First-principles data

| Formula | System | Theory | Remark | Quadrupole coupling C_Q of ²H [MHz] | Field-gradient asymmetry η |
|---|---|---|---|---|---|
| amorphous phase of In-Ga-Zn-O with 1:3:6 cation stoichiometry | H atom (neighbours Zn at 1.68 Å (which has 3 O), Zn at 1.72 Å (4 O); nearest O at 2.66 and 2.70 Å) at interstitial H (charge -1; as H on metal; nearest metals Zn at 1.7 Å, Zn at 1.7 Å, Zn at 3.1 Å, Zn at 3.1 Å and Zn at 3.3 Å) | LAK on r²SCAN geometries | such values missed their lab check, which had only other elements; a learned potential made the glass; usually not the lowest form at this charge; the sign means little, as η is near 1 | 0.041 | 0.98 |
| amorphous In-Ga oxide (In:Ga = 1:2) | H atom (of a hydroxyl; nearest O at 0.971 and 2.54 Å; its O has Ga at 1.93 Å (which has 5 O), In at 2.41 Å (7 O)) at interstitial H (charge +1; as a hydroxyl; nearest metals Ga at 2.3 Å, In at 2.7 Å, Ga at 3.1 Å, In at 3.3 Å and Ga at 3.3 Å) | LAK on r²SCAN geometries | such values missed their lab check, which had only other elements; a learned potential made the glass | 0.288 | 0.08 |
| amorphous Ga-Zn oxide (Ga:Zn = 5:1) | H atom (neighbours Ga at 1.54 Å (which has 3 O); nearest O at 2.61 and 2.86 Å) at an O vacancy holding one H (charge -1; as H on metal; the missing O was bonded to 3 Ga; nearest metals Ga at 1.8 Å, Ga at 1.8 Å, Ga at 1.9 Å, Zn at 3.6 Å and Ga at 3.6 Å) | r²SCAN | such values missed their lab check, which had only other elements; a learned potential made the glass; metals trap two of the electrons | 0.079 | 0.08 |
| amorphous GaZnO_x (Ga/Zn = 2/1) | H atom (neighbours Ga at 1.69 Å (which has 3 O), Ga at 1.81 Å (4 O); nearest O at 2.74 and 2.77 Å) at an O vacancy holding one H (charge +1; as H on metal; the missing O was bonded to 3 Ga; nearest metals Ga at 1.8 Å, Ga at 1.9 Å, Ga at 2.8 Å, Ga at 3.5 Å and Ga at 3.7 Å) | LAK on r²SCAN geometries | such values missed their lab check, which had only other elements; a learned potential made the glass; includes a lasting rearrangement of the glass | 0.090 | 0.03 |
| amorphous InZnO_x (In/Zn = 1/5) | H atom (neighbours Zn at 1.71 Å (which has 3 O), Zn at 1.73 Å (3 O), Zn at 2.23 Å (3 O); nearest O at 2.60 and 2.81 Å) at an O vacancy holding one H (charge +1; as H on metal; the missing O was bonded to 4 Zn; nearest metals Zn at 1.9 Å, Zn at 2.0 Å, Zn at 2.1 Å, Zn at 2.1 Å and Zn at 3.5 Å) | LAK on r²SCAN geometries | such values missed their lab check, which had only other elements; a learned potential made the glass | 0.047 | 0.52 |
| amorphous phase of In-Ga-Zn-O with 1:4:1 cation stoichiometry | H atom (neighbours Zn at 1.70 Å (which has 3 O), Ga at 1.80 Å (3 O); nearest O at 2.45 and 2.62 Å) at an O vacancy holding one H (charge -1; as H on metal; the missing O was bonded to 2 Ga and 1 Zn; nearest metals Ga at 1.3 Å, Ga at 1.7 Å, Zn at 2.1 Å, Ga at 3.0 Å and Ga at 3.5 Å) | LAK on r²SCAN geometries | such values missed their lab check, which had only other elements; a learned potential made the glass; metals trap two of the electrons, and in HSE06 such forms are almost never as stable as charge +1 | 0.050 | 0.57 |
| amorphous InGaZnO$_4$ cooled from the melt at 3 K/ps | H atom (of a hydroxyl; nearest O at 0.974 and 2.02 Å; its O has Zn at 2.10 Å (which has 4 O), In at 2.17 Å (5 O), In at 2.65 Å (6 O)) at interstitial H (charge +1; as a hydroxyl; nearest metals Ga at 2.4 Å, Zn at 2.5 Å, In at 2.6 Å, In at 3.1 Å and Zn at 3.1 Å) | r²SCAN | such values missed their lab check, which had only other elements; a learned potential made the glass | 0.273 | 0.03 |
| amorphous In-Zn oxide (In:Zn = 5:1) | H atom (neighbours In at 1.95 Å (which has 5 O), In at 1.98 Å (5 O), In at 2.18 Å (5 O); nearest O at 2.74 and 2.74 Å) at an O vacancy holding one H (charge +1; as H on metal; the missing O was bonded to 3 In; nearest metals In at 1.9 Å, In at 2.0 Å, In at 2.1 Å, In at 3.6 Å and In at 3.7 Å) | r²SCAN | such values missed their lab check, which had only other elements; a learned potential made the glass | 0.041 | 0.87 |
| amorphous InZnO_x (In/Zn = 2/1) | H atom (neighbours In at 1.77 Å (which has 4 O), In at 2.41 Å (3 O); nearest O at 2.43 and 2.69 Å) at an O vacancy with one H 2.8 Å away (charge -1; as H on metal; the missing O was bonded to 3 In; the metals nearest to the vacant site are In at 1.4 Å, Zn at 2.0 Å, Zn at 2.4 Å, In at 2.5 Å and Zn at 3.2 Å) | r²SCAN | such values missed their lab check, which had only other elements; a learned potential made the glass; the structure isn't a minimum in HSE06; it may ionize in a larger cell; metals trap two of the electrons, and in HSE06 such forms are almost never as stable as charge +1 | 0.048 | 0.21 |
| amorphous GaZnO_x (Ga/Zn = 1/2) | H atom (neighbours Zn at 1.55 Å (which has 3 O); nearest O at 2.56 and 2.77 Å) at interstitial H (charge -1; as H on metal; nearest metals Zn at 1.6 Å, Ga at 2.9 Å, Zn at 3.0 Å, Zn at 3.2 Å and Ga at 3.4 Å) | r²SCAN | such values missed their lab check, which had only other elements; a learned potential made the glass; usually not the lowest form at this charge | 0.071 | 0.01 |
| amorphous In-Ga oxide (In:Ga = 1:5) | H atom (neighbours Ga at 1.71 Å (which has 4 O), Ga at 1.74 Å (4 O); nearest O at 2.27 and 2.34 Å) at an O vacancy with one H 2.9 Å away (charge -1; as H on metal; the missing O was bonded to 4 Ga; the metals nearest to the vacant site are Ga at 1.4 Å, Ga at 1.5 Å, Ga at 2.4 Å, Ga at 3.5 Å and Ga at 3.8 Å) | HSE06 on r²SCAN geometries | such values missed their lab check, which had only other elements; a learned potential made the glass; metals trap two of the electrons, and in HSE06 such forms are almost never as stable as charge +1 | 0.049 | 0.85 |
| amorphous GaZnO_x (Ga/Zn = 1/1) | H atom (neighbours Ga at 1.61 Å (which has 3 O), Zn at 1.67 Å (3 O); nearest O at 2.42 and 2.56 Å) at an O vacancy holding one H (charge +1; as H on metal; the missing O was bonded to 2 Ga and 1 Zn; nearest metals Ga at 1.5 Å, Ga at 2.1 Å, Zn at 2.3 Å, Ga at 3.3 Å and Ga at 3.4 Å) | LAK on r²SCAN geometries | such values missed their lab check, which had only other elements; a learned potential made the glass | 0.080 | 0.46 |
| amorphous InGaO_x (In/Ga = 2/1) | H atom (of a hydroxyl; nearest O at 0.980 and 1.84 Å; its O has In at 2.18 Å (which has 4 O), In at 2.23 Å (6 O), In at 2.32 Å (7 O)) at interstitial H (charge -1; as a hydroxyl; nearest metals In at 2.6 Å, In at 2.8 Å, In at 2.8 Å, In at 2.8 Å and Ga at 2.8 Å) | LAK on r²SCAN geometries | such values missed their lab check, which had only other elements; a learned potential made the glass; metals trap two of the electrons, and in HSE06 such forms are almost never as stable as charge +1; includes a lasting rearrangement of the glass | 0.243 | 0.05 |
| amorphous phase of In-Ga-Zn-O with 4:1:1 cation stoichiometry | H atom (neighbours Ga at 1.65 Å (which has 3 O), In at 2.09 Å (5 O); nearest O at 2.64 and 2.67 Å) at an O vacancy holding one H (charge +1; as H on metal; the missing O was bonded to 2 In, 1 Ga and 1 Zn; nearest metals Ga at 1.9 Å, In at 2.3 Å, Zn at 2.5 Å, In at 2.7 Å and In at 3.9 Å) | r²SCAN | such values missed their lab check, which had only other elements; a learned potential made the glass | 0.068 | 0.17 |
| amorphous phase of In-Ga-Zn-O with 1:1:4 cation stoichiometry | H atom (of a hydroxyl; nearest O at 0.968 and 2.73 Å; its O has Zn at 2.05 Å (which has 4 O), Zn at 2.08 Å (4 O), In at 2.48 Å (5 O)) at an O vacancy holding two H (charge +2; as one H on metal and a hydroxyl; the missing O was bonded to 1 In, 1 Ga and 2 Zn; nearest metals Ga at 1.9 Å, Zn at 2.0 Å, In at 2.6 Å, Ga at 3.3 Å and Zn at 3.5 Å) | HSE06 on r²SCAN geometries | such values missed their lab check, which had only other elements; a learned potential made the glass; the structure isn't a minimum in HSE06 | 0.302 | 0.04 |
| amorphous phase of In-Ga-Zn-O with 2:3:1 cation stoichiometry | H atom (neighbours Ga at 1.54 Å (which has 3 O); nearest O at 2.56 and 2.59 Å) at an O vacancy holding one H (charge -1; as H on metal; the missing O was bonded to 1 In and 2 Ga; nearest metals Ga at 1.7 Å, In at 1.8 Å, Ga at 2.1 Å, Ga at 3.0 Å and Ga at 3.5 Å) | r²SCAN | such values missed their lab check, which had only other elements; a learned potential made the glass; the structure isn't a minimum in HSE06; metals trap two of the electrons, and in HSE06 such forms are almost never as stable as charge +1; includes a lasting rearrangement of the glass | 0.083 | 0.03 |